Crystal & Space group & System & Method & Result & measured \\
\hline
AgMg$_3$Y$_4$ & P4/mmm & - & HSEsol & density of states N(E) averaged over approximately E$_F$ ± 0.2 eV 0.709 states/eV per atom & - \\
Al$_2$CuNi$_3$ & P3m1 & - & DFT (LDA) & heat of formation -0.2 eV per atom & - \\
K$_2$NiO$_4$Pb & P2/m & spins ferromagnetic & r²SCAN+rVV10 & volume 14 Å³/atom & - \\
MnNa$_2$Se$_4$Sn & I$\bar{4}$ & -1.2% uniaxial strain along [001] & DFT-HSE06 & calculated E$_g$ 2.1 eV & - \\
Br$_3$PbTl & R$\bar{3}$c & - & DFT-HSE06 & volume 39 Å³/atom & - \\
As$_5$BGa$_2$In$_2$ & C2 & - & PET-OMAD-S+D3(BJ) (machine-learned potential) & heat of formation 0.0 eV per atom & - \\
Ne & Im$\bar{3}$m & - & revPBE0 & calculated E$_g$ 15.8 eV & Ne (solid): band gap = 21.69 eV (ionization to conduction band bottom) \\
Lu$_3$Ni$_2$Pd & P4/mmm & +1% biaxial strain in the (100) plane & DFT-PBEsol & volume 18 Å³/atom & - \\
C$_5$H$_5$NO$_3$S & P2$_1$/c & at 6 GPa & HSE03 & calculated E$_g$ 3.9 eV & - \\
In5AlN4P2 & R3 & - & rMS-RPBEl & density of states N(E) averaged over approximately E$_F$ ± 0.4 eV 0.101 states/eV per atom & - \\
UMn2 & Cmcm & - & DFT-PBEsol & density of states N(E) averaged over approximately E$_F$ ± 0.4 eV 1.626 states/eV per atom & - \\
Cu$_6$InPt & P$\bar{6}$m2 & - & DFT-r2SCAN & density ρ 10.94 g cm⁻³; average nearest-neighbor distance 2.585 angstrom; a 5.307 angstrom; c-axis lattice parameter 4.304 angstrom; ⟨d$_{NN}$⟩ (Pt site, 12-fold coordination) 2.656 angstrom & - \\